a bilayer of GaSe-type Ga2SSe (Se-Ga-Ga-S from the bottom) on SnS2 sliding from AbC AccA to AbC BaaB stacking, sites lettered from the bottom, anions in capitals, strained to a common lattice / HSE06-D3(BJ) on r2SCAN+rVV10 geometries (remark: not checked against measurements) / change in the electrostatic potential jump, upper minus lower vacuum -43.5 mV / switchable 2D polarization (half the absolute change in out-of-plane dipole moment per unit area) 0.193 pC/m
α-In2Se3-structured Al2Te3 bilayer, back to back with the fourfold sides outermost, AbBcA BaCcB → AbBcA CbAaC sliding, stacking listed bottom to top, anions in uppercase / HSE06-D3(BJ) on r2SCAN+rVV10 geometries (remark: not checked against measurements) / change in the electrostatic potential jump, upper minus lower vacuum -73.3 mV / switchable 2D polarization (half the absolute change in out-of-plane dipole moment per unit area) 0.324 pC/m